{"formula": "PdNi4", "sg": "C2/m", "xc": "PBEsol+SOC", "net magnetization [μB/atom]": 0.57}
{"formula": "La4Te7", "sg": "Cmm2", "case": "substitutional I impurity at the Te site (5-fold site), 1 in 21", "xc": "r2SCAN", "DOS within ~0.4 eV of E_F [states/eV per atom]": 0.170}
{"formula": "scheelite LuNbO4", "case": "(001) surface plane, 8.1 Å film", "xc": "r2SCAN", "E_vac − E_VBM [eV]": 7.67}
{"formula": "ZrSi2O6", "sg": "C2/c", "xc": "r2SCAN+rVV10", "theoretical largest eigenvalue gap in the neighborhood of the Fermi level [eV]": 5.581, "theoretical occupied-unoccupied gap [eV]": 5.581}